formula; space group; case; functional; work function φ [eV]
Y6GeTe3Se2 (010); C2/m; 6.2 Å film; DFT (PBEsol); 2.88